HSE06 predicts that gallium monoxide [Imm2, no. 44] (temperature: 300) has a phonon thermal conductivity along c at 300 K from Boltzmann transport calculations with the HSE06 hybrid functional of 35.32 W/(m K).
HSE06 predicts that chalcopyrite zinc germanium arsenide [I-42d, no. 122] (temperature: 300) has a phonon thermal conductivity along c at 300 K from Boltzmann transport calculations with the HSE06 hybrid functional of 20.06 W/(m K). Measurements on it find a thermal conductivity of 0.114 W/(cm K) (chalcopyrite).
HSE06 predicts that Li3O12SbTi4 [R3, no. 146] (temperature: 300) has a phonon thermal conductivity along c at 300 K from Boltzmann transport calculations with the HSE06 hybrid functional of 3.90 W/(m K).
HSE06 gives Rb2CdGeTe4 [I-42m] (temperature: 300) a phonon thermal conductivity along c at 300 K from Boltzmann transport calculations with the HSE06 hybrid functional of 1.15 W/(m K).
HSE06 predicts that Ag2As4HgSe12Tl2Zn3 [C2, no. 5] (temperature: 300) has a phonon thermal conductivity along c at 300 K from Boltzmann transport calculations with the HSE06 hybrid functional of 0.25 W/(m K).
HSE06 predicts that carbon diselenide [I-42d, no. 122] (temperature: 300) has a phonon thermal conductivity along c at 300 K from Boltzmann transport calculations with the HSE06 hybrid functional of 12.71 W/(m K) and an increase in lattice thermal conductivity on isotopic purification at 300 K (HSE06) of 5.4 %.
HSE06 gives Ir2O4Sr [Pnma, no. 62] (temperature: 300) a phonon thermal conductivity along c at 300 K from Boltzmann transport calculations with the HSE06 hybrid functional of 16.91 W/(m K).
HSE06 gives AlPRu2 [P21, no. 4] (temperature: 300) a phonon thermal conductivity along c at 300 K from Boltzmann transport calculations with the HSE06 hybrid functional of 13.62 W/(m K) and an increase in lattice thermal conductivity on isotopic purification at 300 K (HSE06) of 3.5 %.
HSE06+D3 gives AgCdCsTe2 [Pnma, no. 62] (temperature: 300) a phonon thermal conductivity along c at 300 K from Boltzmann transport calculations with the HSE06 hybrid functional of 0.65 W/(m K).
HSE06 gives Cu3O2Rb [C2/m, no. 12] (temperature: 300) a phonon thermal conductivity along c at 300 K from Boltzmann transport calculations with the HSE06 hybrid functional of 1.10 W/(m K).
HSE06 predicts that B1 magnesium oxide (temperature: 300, grain: 20) has a phonon thermal conductivity along c at 300 K from Boltzmann transport calculations with the HSE06 hybrid functional of 54.43 W/(m K). When it is measured, the thermal conductivity is 42 W/(m K) (298 K).
HSE06 gives GeO6TeZn [P42nm, no. 102] (temperature: 300) a phonon thermal conductivity along c at 300 K from Boltzmann transport calculations with the HSE06 hybrid functional of 15.89 W/(m K).
HSE06 gives HfSnO4 [Cmmm] (temperature: 300, grain: 20) a phonon thermal conductivity along c at 300 K from Boltzmann transport calculations with the HSE06 hybrid functional of 47.85 W/(m K).
HSE06 predicts that Ga5InN6 [P-4m2, no. 115] (temperature: 300) has a phonon thermal conductivity along c at 300 K from Boltzmann transport calculations with the HSE06 hybrid functional of 60.86 W/(m K).
HSE06 gives AsGeLiO5 [P-1, no. 2] (temperature: 300) a phonon thermal conductivity along c at 300 K from Boltzmann transport calculations with the HSE06 hybrid functional of 11.25 W/(m K).
HSE06 gives BaBr4Zn [Pnna, no. 52] (temperature: 300) a phonon thermal conductivity along c at 300 K from Boltzmann transport calculations with the HSE06 hybrid functional of 0.32 W/(m K).
HSE06 predicts that LiGaAl2SnAs4 [R3m] (temperature: 300) has a phonon thermal conductivity along c at 300 K from Boltzmann transport calculations with the HSE06 hybrid functional of 2.79 W/(m K).
HSE06 predicts that ordered Sn0.5Ge0.5O2 [Cmmm, no. 65] (temperature: 300, grain: 20) has a phonon thermal conductivity along c at 300 K from Boltzmann transport calculations with the HSE06 hybrid functional of 40.15 W/(m K).
HSE06 gives molybdenum trioxide [I4/m, no. 87] (temperature: 300) a phonon thermal conductivity along c at 300 K from Boltzmann transport calculations with the HSE06 hybrid functional of 6.80 W/(m K).
HSE06 gives B2BeO4 [Pc, no. 7] (temperature: 300) a phonon thermal conductivity along c at 300 K from Boltzmann transport calculations with the HSE06 hybrid functional of 155.27 W/(m K).
HSE06 predicts that Ga2KP3Zn [Ama2, no. 40] (temperature: 300) has a phonon thermal conductivity along c at 300 K from Boltzmann transport calculations with the HSE06 hybrid functional of 1.74 W/(m K).
HSE06 predicts that NaNbO2 [R3m, no. 160] (temperature: 300) has a phonon thermal conductivity along c at 300 K from Boltzmann transport calculations with the HSE06 hybrid functional of 7.92 W/(m K).
HSE06 gives Be2MgN2 [P-3m1, no. 164] (temperature: 300, grain: 20) a phonon thermal conductivity along c at 300 K from Boltzmann transport calculations with the HSE06 hybrid functional of 29.68 W/(m K).
HSE06+D3 gives WO2 [P63/mmc] (temperature: 300) a phonon thermal conductivity along c at 300 K from Boltzmann transport calculations with the HSE06 hybrid functional of 6.35 W/(m K) and an increase in lattice thermal conductivity on isotopic purification at 300 K (HSE06) of 8.2 %.
HSE06 gives CuO3Ta [R-3c, no. 167] (temperature: 300) a phonon thermal conductivity along c at 300 K from Boltzmann transport calculations with the HSE06 hybrid functional of 6.25 W/(m K).
HSE06 gives GaO3Sc [C2/m, no. 12] (temperature: 300) a phonon thermal conductivity along c at 300 K from Boltzmann transport calculations with the HSE06 hybrid functional of 19.05 W/(m K).
HSE06 predicts that sodium cuprate(III) [Amm2, no. 38] (temperature: 300) has a phonon thermal conductivity along c at 300 K from Boltzmann transport calculations with the HSE06 hybrid functional of 4.26 W/(m K).
HSE06 predicts that zeta-V2O5 [C2/m] (temperature: 300) has a phonon thermal conductivity along c at 300 K from Boltzmann transport calculations with the HSE06 hybrid functional of 3.69 W/(m K). In experiments on V2O5 (Pmmn), the thermal conductivity is 4.4 W/(m K) (298 K).
HSE06 gives Bi2Cs2Zr [Ibam, no. 72] (temperature: 300) a phonon thermal conductivity along c at 300 K from Boltzmann transport calculations with the HSE06 hybrid functional of 1.10 W/(m K).
HSE06 gives BaLiN [Pnma, no. 62] (temperature: 300) a phonon thermal conductivity along c at 300 K from Boltzmann transport calculations with the HSE06 hybrid functional of 1.67 W/(m K).
HSE06 gives barium orthotitanate [P21/c, no. 14] (temperature: 300) a phonon thermal conductivity along c at 300 K from Boltzmann transport calculations with the HSE06 hybrid functional of 0.96 W/(m K).
HSE06 predicts that Al4Ge3O12 [C2/m, no. 12] (temperature: 300) has a phonon thermal conductivity along c at 300 K from Boltzmann transport calculations with the HSE06 hybrid functional of 16.97 W/(m K).